At the r2SCAN with spin–orbit coupling level, n-type carriers in dicesium cerium hexachloride (P3̄m1) (remark: The undoped crystal's own electrons and holes change the coefficient by 10 μV/K or more up to 10¹⁹ per cm³ at 900 K, and the second set's often at heavier doping and lower temperature too. Those values, of which some even have their sign reversed, hang on the gap, and on giving electrons and holes the same relaxation time. r2SCAN usually makes a gap too narrow. HSE06 gives these bands a gap of 3.09 eV; The electrons are so heavy that they may hop rather than move in bands, which the calculation assumes) shows a S (600 K, doping 1e+18 cm⁻³) of -960 uV/K, a S (600 K, doping 1e+19 cm⁻³) of -762 uV/K, a S (600 K, doping 1e+20 cm⁻³) of -565 uV/K and a S (600 K, doping 1e+21 cm⁻³) of -379 uV/K.

According to hybrid DFT (HSE06), the hydrogen interstitial (Hᵢ) in Ag₂GeTeS₂ (Imm2) (remark: further charges may be stable) has a (+1/−1) level relative to the valence band maximum of 0.88 eV and a (+1/−1) level's depth below the conduction band minimum of 0.10 eV.

According to DFT (r2SCAN), PrIrGe₂ (Immm) has an EFG Vzz (Ir) of -16.0 ×10²¹ V/m², an EFG asymmetry parameter η at the Ir site of 0.87, a size of the Ir NMR quadrupolar coupling CQ of 317 MHz and a highest-frequency Ir NQR line of 177 MHz.

At the r2SCAN with HSE06 band edges level, a niobium substitutional on zirconium (Nb_{Zr}) in zirconium titanate (P2/c) (at the chemical potential limit most favorable to the defect) (remark: further charges may be stable) shows a defect formation energy at mid-gap of -0.63 eV.

According to r2SCAN+rVV10, 197Au Mössbauer spectroscopy of Ba₂AuAs₃ (Fmmm) has a ΔEQ(Au) of 3.73 mm/s, an EFG Vzz (Au) of 32.0 ×10²¹ V/m² and an EFG asymmetry parameter η at the Au site of 0.79.

At the DFT (r2SCAN) level, Pt₄AuIn (P2₁/m) shows an EFG Vzz (Au) of -9.53 ×10²¹ V/m², an EFG asymmetry parameter η at the Au site of 0.97, a size of the Au NMR quadrupolar coupling CQ of 126 MHz and a highest-frequency Au NQR line of 72.3 MHz.

According to DFT (r2SCAN), Na₂BiF₆ (P4₂/mnm) has an electron DOS effective mass of 4.3 m_0, a CB effective density of states at 300 K of 2.2e+20 cm^-3, a spacing of the two lowest conduction bands in the spin channel of the CBM of 0.00 eV, a hole effective mass of 19 m_0, a hole DOS mass mdh of 20 m_0 and an effective DOS Nv (T = 300 K) of 2.3e+21 cm^-3.

According to r2SCAN+rVV10, the orthorhombic barium titanate (010)/monoclinic AlGa₃N₄(010) [wurtzite (11-20)] interface has an interfacial dipole of -1.54 eV.